Computed values

Crystal & Symmetry & Case & Functional & Remark & Result \\
\hline
CuAl$_{2}$ & I4/mcm, tetragonal & vanadium diffusing by the vacancy mechanism, substitutional on the Al site, paired with V_Al & RPBE on r2SCAN geometries & not checked against measurements; an upper bound; activation energies built on it missed their lab check & migration barrier (within the (110) plane) 1.21 eV; upper bound on the migration barrier (in all three dimensions) 2.04 eV; top of the highest hop in which the guest moves (above the lowest guest-vacancy pair) 1.15 eV \\
wurtzite BeO & - & fluorine on the oxygen site next to fluorine on the oxygen site, charge 0, atom: F with 3 Be at 1.55 to 1.97 Å, part of the defect & PBEsol ΔSCF on r2SCAN geometries & such values missed their lab check, which had only other elements & core-level F 1s binding-energy shift (relative to F on O's site at charge +1) -1.63 eV \\
shorted FeCAP made of (001)-oriented Pca21 Hf$_{0.5}$Zr$_{0.5}$O$_{2}$ and (100)-oriented, oxygen-terminated RuO$_{2}$ electrodes & - & 8 cation planes thick, ordered alloy, rutile RuO2 strained to fit the film, abrupt single-domain model, polarization counted from cubic fluorite, with 1/2 O added for each outermost cation at its top interface, polarized toward the top interface & r2SCAN+rVV10 & not checked against measurements; the reference film became distorted at an interface; includes any change in the interface's reconstruction & energy change from the stoichiometric interface (relative to O2 at 0 K, uncorrected) -0.53 eV per O added \\
amorphous In-Ga oxide (In:Ga = 2:1) & - & In atom (bonded to 5 O; 3.61 Å from the defect) at an O vacancy (charge 0; the missing O was bonded to 1 In and 2 Ga; nearest metals In at 1.8 Å, Ga at 1.8 Å, Ga at 2.7 Å, Ga at 3.0 Å and In at 3.6 Å) & LAK on r2SCAN geometries & such values missed their lab check, which had only other elements; a learned potential made the glass; the structure isn't a minimum in HSE06; it may ionize in a larger cell & quadrupole coupling C_Q of ¹¹⁵In -321 MHz \\
NH2 adsorbed on bare Nb(110) & - & coverage 0.81 per nm², intact & r2SCAN+rVV10 & - & shortest bond from adsorbate N to surface Nb 2.24 Å; largest change in N-H bond length on adsorption -0.003 Å \\
bare (110) face of Mo & - & one impact of a neutral 50 eV Ar atom, at normal incidence, aiming point 0.1 Å from the highest Mo atom, line of incidence 0.10 Å from surface Mo and 1.47 Å from Mo at a depth of 2.1 Å, substrate at 0 K, depths relative to the highest substrate atom, positive into the substrate & r2SCAN molecular dynamics & one trajectory, not a mean & kinetic energy of the projectile (at 28.3 fs) 9.27 eV; kinetic energy of the projectile (at 38.2 fs) 11.29 eV; kinetic energy of the projectile (at 46.9 fs) 11.58 eV; kinetic energy of the projectile (at 55.6 fs) 11.63 eV; kinetic energy of the projectile (at 64.3 fs) 11.62 eV \\
interstitial H in the near-interface region of the Al$_{2}$SiO$_{5}$/GaN(0001) system & - & N-face (000$\bar{1}$) GaN/amorphous Al$_{2}$SiO$_{5}$ interface 2, 2.3 Å on the a-Al$_{2}$SiO$_{5}$ side, bonded to 2 O in charge state +1, to 1 Al in charge state -1 & HISS & one site in one model; shallow levels aren't counted & stable charge with the Fermi level at the VBM of GaN 1 e; stable charge with the Fermi level at the CBM of GaN -1 e \\
a single Ag adatom on bare monoclinic HfO2(-111) & - & - & transition-state theory on rev-vdW-DF2 with r2SCAN+rVV10's prefactor & the same calculation in r2SCAN+rVV10 missed its lab check on barriers & rate per path of hopping in the second easiest direction (25 °C) 8.5e+07 s⁻¹; rate per path of hopping in the second easiest direction (100 °C) 6.9e+08 s⁻¹; rate per path of hopping in the second easiest direction (250 °C) 7.6e+09 s⁻¹; rate per path of hopping in the second easiest direction (400 °C) 2.9e+10 s⁻¹ \\
originally bare rutile-type SnO$_{2}$(110) slab with 2.3 O nm⁻² removed and 2 F added in place of each & - & removal of one surface atom as SnF4(g), simulation cell with a 1.29 nm² cross-section parallel to the surface & r2SCAN+rVV10 & not checked against measurements; an upper bound; sensitive to the slab's thickness & removal energy (at the easiest site found, with any ligands taken from the surface) 7.01 eV \\
hydroxylated wurtzite ZnO(0001), OH_br density = 5.6 nm⁻² (br = bridging) & - & reaction OH* + H2S → SH* + H2O (surface group's replacement), cell cross-section 1.08 nm² parallel to the surface & ωB97M-V//r2SCAN+rVV10 & not checked against measurements; a barrierless path may exist; a higher saddle may lie on the way; other bonds change too; the polar slab has an unscreened field; the product isn't quite the equation's; the saddle covers only a later part of the step & overall barrier (largest rise from any state to a later one, desorption included) 1.02 eV \\
substitutional N on the O site in amorphous Ga-Zn-O (Ga:Zn = 1:1) & - & in place of an O atom that was bonded to Ga at 1.85 and 1.89 Å and Zn at 1.97 Å, Fermi level at the bottom of the conduction band, with 1/2 N$_{2}$ and 1/2 O$_{2}$ as references & DD-PBE0 & a learned potential made the glass; not checked against measurements, and a related check on crystals missed; one site in one model & formation energy (charge +1) 6.94 eV \\
reaction SiI$_{3}$N(CH$_{3}$)$_{2}$* → N(CH$_{3}$)$_{2}$* + SiI$_{3}$* on Mo/Si-terminated tetragonal MoSi$_{2}$(110) & - & - & rev-vdW-DF2 & this method missed its lab check & activation barrier from the adsorbed reactant 1.08 eV; energy of the transition state relative to the gas-phase reactant -1.80 eV \\
monoclinic ZrO$_{2}$ & P2$_{1}$/c, monoclinic & yttrium on the zirconium site next to carbon on the oxygen site, charge +2, at a 3-fold site of O, C1 symmetry, atom: the defect's C, with 2 O, 2 Zr and 1 Y as neighbours & r²SCAN & - & on-site force constant (stiffest axis, with all other atoms held) 34.2 eV/Å²; on-site force constant (middle axis, with all other atoms held) 26.0 eV/Å²; on-site force constant (softest axis, with all other atoms held) 9.02 eV/Å² \\
O vacancy with added Cl near the amorphous HfO$_{2}$/amorphous SiO$_{2}$ interface & - & a-HfO$_{2}$ side of interface 1, d = 1.2 Å & HISS & one site in one model; a nearby site is lower; a lower state of another sort isn't counted; a lower structure may be missing; includes a wider rearrangement of the stack; not checked against measurements & passivation reaction energy (negative if exothermic) exchanging atoms with Cl2 molecules (Fermi level at mid-gap of amorphous HfO2) -2.52 eV; passivation reaction energy (negative if exothermic) from HCl, releasing 1/2 H2 (Fermi level at mid-gap of amorphous HfO2) -1.50 eV \\
Ge(100)-(2×1) slab fully Cl-capped at the dimers, one Cl per dimer atom & - & etch step (*Ge)GeCl3 + Br(g) → *Ge• + GeBrCl3(g) (Br• breaking the last Ge-Ge back bond; once the site has reacted with 2 Cl2), simulation cell with a 1.28 nm² cross-section parallel to the surface & transition-state theory on HSE06-D3(BJ)//r2SCAN+rVV10 & this method missed its lab check on barriers; includes the strain of a crowded layer; semilocal DFT tends to lower or remove radicals' barriers; without the halogen atom's spin-orbit coupling & log10 of the rate of crossing the barrier in s⁻¹ (from the gas at 1 Torr, per free site, 25 °C) -1.0; log10 of the rate of crossing the barrier in s⁻¹ (from the gas at 1 Torr, per free site, 250 °C) 1.1; log10 of the rate of crossing the barrier in s⁻¹ (from the gas at 1 Torr, per free site, 600 °C) 2.4 \\
non-crystalline Ga-Zn oxide of metal composition Ga:Zn = 5:1 & - & H atom (neighbours Ga at 1.55 Å (which has 3 O), Zn at 1.93 Å (4 O), Zn at 2.15 Å (4 O); nearest O at 2.33 and 2.37 Å) at an O vacancy with one H 3.9 Å away (charge -1; as H on metal; the missing O was bonded to 2 Ga and 2 Zn; the metals nearest to the vacant site are Ga at 1.4 Å, Ga at 1.7 Å, Ga at 2.1 Å, Ga at 3.0 Å and Ga at 3.6 Å) & LAK on r2SCAN geometries & such values missed their lab check, which had only other elements; a learned potential made the glass; metals trap two of the electrons & quadrupole coupling C_Q of ²H 0.088 MHz; field-gradient asymmetry η 0.23 \\
decomposition of surface-bound HCHO to surface-bound HCO and H on Ru(0001) with 5.9 coadsorbed CH$_{3}$ per nm² & - & 1.02 nm² of surface per periodic cell & harmonic transition-state theory on r2SCAN+rVV10//rev-vdW-DF2 & the same calculation in rev-vdW-DF2 missed its lab check on clean surfaces' barriers; an adsorbed state may be short-lived & log10 of the backward rate constant in s⁻¹ (300 °C, per site at unit coverages) 6.8 \\
cubic BAs & F-43m & Mn on B's site, in its lowest form at each charge & HSE & not checked against measurements & transition level above the valence band top at a hydrostatic volume change of -1.5% (+1/0) 0.034 eV; transition level above the valence band top at a hydrostatic volume change of +1.5% (+1/0) 0.022 eV; transition level above the valence band top at -2% biaxial strain in the (001) plane in the most favourable orientation (+1/0) 0.041 eV; transition level above the valence band top at +1% strain under uniaxial stress along [110] in the most favourable orientation (+1/0) 0.002 eV \\
HfZrO$_{4}$ & Pc, monoclinic & yttrium on the hafnium site next to lanthanum on the zirconium site, ordered phase of the alloy, minimum-energy defect configuration at each q & r²SCAN & the pair may not be bound; not checked against measurements & transition level above valence band (0/-2) 0.27 eV; pressure coefficient of the transition level's height above the valence band (0/-2) 3 meV/GPa; pressure coefficient of the transition level's depth below the conduction band (0/-2) 10 meV/GPa \\
one CH$_{4}$ molecule on free-standing monolayer h-BN with a 13-atom hole of the three rings about one B, singly H-terminated at all 9 rim atoms & - & - & r2SCAN+rVV10 & r2SCAN+rVV10 missed its lab check on the few such cases measured & adsorption energy (in its physisorption well on the way out, negative if bound) -0.210 eV; adsorption energy (in its physisorption well on the way in, negative if bound) -0.204 eV; barrier to pass through the sheet from its deepest physisorption well 0.046 eV \\
a-InGaZnO (In:Ga:Zn = 4:2:3) & - & In atom (bonded to 6 O; 3.79 Å from the defect) at an O vacancy holding one H (charge -1; as H on metal; the missing O was bonded to 1 In, 1 Ga and 2 Zn; nearest metals Zn at 1.6 Å, Ga at 1.7 Å, Zn at 2.0 Å, In at 2.6 Å and Zn at 3.2 Å) & r²SCAN & such values missed their lab check, which had only other elements; a learned potential made the glass; it may ionize in a larger cell; metals trap two of the electrons, and in HSE06 such forms are almost never as stable as charge +1 & quadrupole coupling C_Q of ¹¹⁵In -190 MHz; field-gradient asymmetry η 0.89 \\
Si(100)-(2×1), with one H on each dimer atom & - & etch step (*Si)2(*SiH)Si• + C2F6(g) → (*Si)2(*SiH)SiF + CF3(CF2)(g) (the dangling bond taking F from C2F6), 1.18 nm² cell & RPBE//r2SCAN+rVV10 & not checked against measurements & adsorption energy before reaction (negative if bound) 0.18 eV; reaction energy (from the separated reactants to the separated products) -0.51 eV; reaction energy (from the separated reactants to the adsorbed products, before desorption) -0.37 eV; desorption energy of the gaseous product -0.14 eV \\
gaseous HfF4(thf) & - & name: tetrafluoro(tetrahydrofuran)hafnium & binary-encounter-Bethe (BEB) theory on G0W0 levels//ωB97X-D3(BJ) & not checked against measurements & electron-impact ionization rate coefficient (Maxwellian electrons, kT = 2 eV) 1.2e-16 m³/s; electron-impact ionization rate coefficient (Maxwellian electrons, kT = 3 eV) 1.6e-15 m³/s; electron-impact ionization rate coefficient (Maxwellian electrons, kT = 5 eV) 1.5e-14 m³/s; electron-impact ionization rate coefficient (Maxwellian electrons, kT = 10 eV) 1e-13 m³/s \\
polar orthorhombic (Pca21) Hf0.5Zr0.5O2 with N on 3.12% of the anion sites and compensating vacancies on 1.56% of the O sites & - & (111) film at -2% biaxial strain, one quasi-random Hf16Zr16O61N2 cell, uniform polarization reversal with the polar and spacer layers swapping roles & DFT-LDA & the same calculation in r2SCAN+rVV10 missed its lab check; real films switch at far lower fields & intrinsic coercive field from the path's steepest slope (forward) 10.1 MV/cm; intrinsic coercive field from the path's steepest slope (backward) 6.3 MV/cm \\